DFT results

Calculations on substitutional Al on the Sc site at the Σ5 (210)[001] symmetric tilt grain boundary in L1₂-ordered Al$_3$Sc (a single antisite in a boundary cell of area 1.12 nm²) with RPBE (remark: not checked against measurements; the antisite atom relaxes over 1 Å off that site) yield a min E$_{seg}$ vs. substitutional solute in bulk Al$_3$Sc (E$_{seg}$ < 0: segregation favored) of -0.34 eV.